Computed values

formula & symmetry & case & method & remark & result \\
\hline
Ca4V3RuO12 & I4/mmm, tetragonal & - & r²SCAN & - & magnetization M 0.02 μB per atom \\
Sn6S & P-31c, trigonal & under biaxial strain of +1% in the (0001) plane & GFN1-xTB (tight binding) & - & strain energy per atom 3.455 meV/atom; average in-plane stress (tensile positive) 2.561 GPa \\
SiGa & I-4m2, tetragonal & - & PBEsol & - & lattice parameter c 2.692 angstrom; density ρ 4.909 g cm⁻³ \\
PtCu5 & Cmmm & -2% uniaxial strain along [001] & r²SCAN & - & a 3.716 angstrom; lattice constant b 10.90 angstrom; lattice parameter c 3.601 angstrom; density ρ 11.67 g cm⁻³; nearest-neighbor distance averaged over all atoms 2.530 angstrom; d_min(Pt–first shell) 2.587 angstrom \\
CaPd2Ge2 & I4/mmm & - & SevenNet-0 (machine-learned potential) & - & heat of formation -0.72 eV/atom \\
PtPdSe4 & P21/c & - & PBE & doubtful: the gap is so narrow that the bands may be crossed or inverted & calculated minimum direct band gap 0.480 eV \\
W2SSe3 & - & sheet & PBE & - & calculated energy band gap 1.69 eV \\
CoRu3Si8 & Cmmm, orthorhombic & - & MACE-MPA-0 (machine-learned potential) & doubtful: it relaxed to a cell whose proportions differ from the given one's by over 8%; without LO-TO splitting & highest optical phonon frequency at Γ 381 cm^-1 \\